DFT results

Crystal  Symmetry  System  Theory  Electron affinity χ [eV]
Sn3Nb2S6Se4  No. 8  two-dimensional crystal, 1L nanosheet  TASK  5.34